Computed values

LaPb$_{2}$TlSe$_{4}$ (space group P2/m, No. 10) was studied in r2SCAN+rVV10 shifted to the HSE06 gap, where its refractive index at long wavelengths equals 3.30, its electronic permittivity equals 10.9, its refractive index at 589 nm equals 3.95, its birefringence at long wavelengths equals 0.055, its birefringence at 589 nm equals 0.081 and its onset of direct absorption at 1 per μm equals 1.48 eV.
Within r2SCAN shifted to the HSE06 gap, ZnCaF$_{4}$ (space group Cmc2$_{1}$, No. 36) is found to have a refractive index at long wavelengths of 1.47, an electronic permittivity of 2.16, a refractive index at 589 nm of 1.48, a birefringence at long wavelengths of 0.014, a birefringence at 589 nm of 0.015 and a Abbe number of 94. As measured, ZnCaF4 (I41/a) has a refractive index of 1.465 (at 589 nm, middle principal value).